Calculated properties

Calculations on Te on Si's site in diamond cubic Si in Fd-3m (charge +2, no free-carrier scattering, 1e20 defects/cm³) with r2SCAN + T-matrix and Boltzmann transport (remark: this method missed its lab check on dopants that give free carriers) yield a phononic thermal conductivity k_ph at 200 K of 95.5 W/mK, a phononic thermal conductivity k_ph at 400 K of 55.7 W/mK and a phononic thermal conductivity k_ph at 600 K of 40.1 W/mK.